First-principles data

PbZr3O8 (space group I-42m), (112) surface, ending in 2 O over O, from the bulk band edges by r²SCAN => ionization energy 7.23 eV
TmMnGe (space group P-62m), (10-10) slab, top layer Tm, then Ge by r²SCAN => vacuum work function 2.89 eV